{"compound": "Ca3Mg2Al4Si4P2", "space_group": "No. 12", "method": "revTPSS", "computed lowest direct bandgap [eV]": 0.54}